Computed values

According to r2SCAN, Nb3 O10 Pb2 Tl1 (#12) has a ΔEf of -2.4 eV per atom.